First-principles data

With ωB97M-V//r2SCAN+rVV10, we obtain for the reaction [C4H9O3P]H* + Mo(NtBu)2(NMe2)2 → [C4H9O3P]Mo(NtBu)2(NMe2)* + HNMe2 (Mo(NtBu)2(NMe2)2 = bis(tert-butylimido)bis(dimethylamido)molybdenum) at a full inhibitor layer of butylphosphonic acid (bound by BuPO3H2 + OH* → PC4H10O3* + H2O; 3.4 per nm²), less one molecule per cell, on amorphous SiO₂ surface bearing 4.1 OH groups per nm² (A = 1.45 nm² per cell) (remark: not checked against measurements; a lower path may exist; one patch of a glass that a learned potential made; the slab has a lower form; the top may be a constrained point on the way into the layer) an apparent activation energy relative to the separated reactants of -0.82 eV.